Calculated properties

Ru substituting for Al at the Σ3 (112)[1-10] symmetric tilt grain boundary in CsCl-type NiAl (2.49 solute atoms per nm²) was studied in r2SCAN (remark: a lower, rearranged form isn't counted; the solute changed the boundary's structure), where its d_min(Ru-Al) equals 2.43 Å, its d_min(Ru-Ni) equals 2.56 Å, its Q_Bader of solute Ru equals -1.50 e and its expansion normal to the boundary relative to the clean boundary equals 0.00 Å.